DFT results

Crystal	Symmetry	Functional	E_f [eV per atom]
CrAl3Be18O24	No. 162	r²SCAN+U	-3.0